SnGeSi$_{4}$ (space group I$\bar{4}$m2), sheared by +3.6% between the [110] and [001] axes | GLLB-SC | calculated direct band gap: 0.480 eV